{"formula": "Ru₂Al₃", "sg": "I4/mmm", "xc": "r2SCAN+SOC", "density of states within about 0.2 eV of the Fermi level [states/eV per atom]": 0.242}
{"formula": "Al4NPAs2", "sg": "P-42m", "xc": "DFT-HSE06", "calculated smallest direct gap [eV]": 0.689}
{"formula": "ZrNbTiN3", "sg": "P6322", "xc": "DFT-PBEsol", "elastic constant C33 [GPa]": 593.1, "elastic constant C44 [GPa]": 148.5, "Poisson's ratio (Hill average)": 0.264, "longitudinal speed of sound in a polycrystal [km/s]": 8.323, "transverse speed of sound in a polycrystal [km/s]": 4.713, "elastic Debye temperature [K]": 704.4}
{"formula": "BiSbTe₃", "sg": "Cm", "xc": "HSE06+D3(BJ)", "calculated band gap [eV]": 0.5}